Computed values

ZrGe [Cmcm], dilute Y solute by r2SCAN => heat of solution of yttrium on the zirconium sublattice -1.57 eV, ΔH_sol(Y on Zr site) at saturation 0.23 eV, change in supercell volume on replacing one zirconium atom with yttrium 7.3 Å³